hybrid DFT (HSE06) run on o-hafnium oxide in Pca21, (C_O + Ti_Hf) complex, charge -1, spin 1/2, on the O site with 3 Hf at a mean 2.10 Å, about C1 symmetry, nucleus: Hf with 6 O at 2.03 to 2.29 Å and 1 C at 2.25 Å, 2.25 Å from the atom with the most spin (remark: hardly checked against measurements for such a metal; this charge is never the stable one; the electron may be partly the host's own; the isotropic part lacks core polarization) finished: principal component of A(¹⁷⁷Hf) with the smallest absolute value = -3.63 MHz, intermediate-magnitude principal value of the ¹⁷⁷Hf hyperfine tensor = -6.92 MHz, largest-magnitude principal value of the ¹⁷⁷Hf hyperfine tensor = -7.26 MHz